First-principles data

r2SCAN+U predicts that Bi2NiScO6 [Pc] has a 44 component of the elastic stiffness tensor in Voigt notation of 74.6 GPa, a 55 component of the elastic stiffness tensor in Voigt notation of 74.0 GPa, a 66 component of the elastic stiffness tensor in Voigt notation of 56.8 GPa, a 15 component of the elastic stiffness tensor in Voigt notation of -3.3 GPa, a 25 component of the elastic stiffness tensor in Voigt notation of -3.4 GPa and a 35 component of the elastic stiffness tensor in Voigt notation of 4.5 GPa.
DFT-r2SCAN gives AgCu<sub>2</sub>GeS<sub>4</sub> [I-42m] a 11 component of the elastic stiffness tensor in Voigt notation of 97.7 GPa, a 12 component of the elastic stiffness tensor in Voigt notation of 72.1 GPa, a 13 component of the elastic stiffness tensor in Voigt notation of 67.4 GPa, a 33 component of the elastic stiffness tensor in Voigt notation of 94.0 GPa, a 44 component of the elastic stiffness tensor in Voigt notation of 32.4 GPa and a 66 component of the elastic stiffness tensor in Voigt notation of 39.6 GPa.
DFT-r2SCAN predicts that Fe3Co4Ge2 [P-3m1] has a 11 component of the elastic stiffness tensor in Voigt notation of 335 GPa, a 12 component of the elastic stiffness tensor in Voigt notation of 120 GPa, a 13 component of the elastic stiffness tensor in Voigt notation of 87.1 GPa, a 33 component of the elastic stiffness tensor in Voigt notation of 349 GPa, a 44 component of the elastic stiffness tensor in Voigt notation of 78.4 GPa and a 14 component of the elastic stiffness tensor in Voigt notation of -34.3 GPa.
r2SCAN+U+rVV10 gives MnF5 [P21] a 46 component of the elastic stiffness tensor in Voigt notation of 0.5 GPa.